First-principles data

## Al2O3 on As-terminated In0.5Ga0.5As(001), Al atom (bonded to 1 F at 1.74 Å, 4 O at 1.91 to 2.19 Å and 1 As at 2.66 Å; bonded to the added F; 1.2 Å into the amorphous Al2O3 from the interface) at an As dangling bond (backed by one Al, one Ga and one In) with added F (charge -1; spin moment 1 μB; 0.3 Å into the In0.5Ga0.5As from the interface) in a stack
PBEsol ΔSCF on HSE06 geometries results
remark: atoms' shifts narrowly missed their lab check; one small model of the interface; the alloy is an ordered stand-in; the passivant doesn't stay bonded at the defect; the defect has rebonded away from its first site; the frozen core made Al's shifts 12% off in test molecules
initial-state term of the Al 2p XPS chemical shift, measured from the mean peak position within the amorphous Al$_2$O$_3$ layer of the model without the defect: -0.21 eV
core-hole screening part of the aluminum 2p XPS peak shift from the mean position inside the defect-free amorphous Al$_2$O$_3$ layer: -0.74 eV